GaSb (F$\bar{4}$3m), PKA on the Sb sublattice, single 15.7 eV recoil event in a 144-atom cell at 0 K, 4-fold Ga coordination, launched ~3° from [110] and 33° from the vector to a bonded neighbour, initial line of flight passing 0.2 Å from the Sb atom 4.3 Å ahead by HSE06 on r2SCAN geometries (remark: not checked against measurements) → stored energy of the relaxed damage 4.35 eV
AlF$_3$, PKA on the F sublattice, α-AlF$_3$, 2 Al neighbours, 176-atom supercell at 0 K, PKA ≈3° off a bond axis pointing towards that neighbour, 3° from the closest bond direction, 124° from c, impact parameter 0.1 Å with the Al atom 1.8 Å ahead, single trajectory at E$_{PKA}$ = 56.3 eV by r²SCAN (remark: not checked against measurements) → stored energy of the relaxed damage 5.54 eV
WS$_2$, PKA on the W sublattice, 2H, PKA with 6 S neighbours, 150 atoms, T = 0 K, r2SCAN+rVV10 lattice, direction [0.69 0.31 -1 -0.51], 31° from the closest bond vector, passing 1.2 Å from the S atom 2.1 Å ahead, one run with E$_{PKA}$ = 17.2 eV by RPBE on r2SCAN geometries (remark: not checked against measurements) → stored energy of the relaxed damage 9.38 eV
Sb$_2$Te$_3$, PKA on the Te sublattice, tetradymite structure, 6-fold coordinated by Sb, 140-atom supercell at 0 K, r2SCAN+rVV10 lattice constants, recoil ~3° from [10$\bar{1}$0] and 36° from a bond direction, impact parameter 1.9 Å with the Sb atom 2.6 Å ahead, single trajectory at 10.9 eV recoil energy by PBEsol on r2SCAN geometries (remark: not checked against measurements) → stored energy of the relaxed damage 1.00 eV
AlAs (F-43m), recoiling Al atom, bonded to 4 As, 144-atom cell at 0 K, kicked about 3° off [111], 3° from pointing at a bonded neighbour, on a line that passes 0.1 Å from the As atom 2.5 Å ahead, one trajectory after a recoil of 24.8 eV by RPBE on r2SCAN geometries (remark: not checked against measurements) → stored energy of the relaxed damage 9.98 eV
ordered In$_{0.5}$Ga$_{0.5}$As, PKA on the Ga sublattice, CuAu-ordered zinc-blende lattice, recoiling atom coordinated by 4 As, 144-atom supercell at 0 K, launched along [-0.61 -1 0.69] (12° from the nearest bonded neighbour), 0.5 Å impact parameter on the As atom 2.4 Å ahead by r2SCAN molecular dynamics (remark: not checked against measurements) → E$_{stored}$ (relaxed defects, E$_{PKA}$ = 15.7 eV) 5.38 eV, E$_{stored}$ (relaxed defects, E$_{PKA}$ = 17.2 eV) 5.93 eV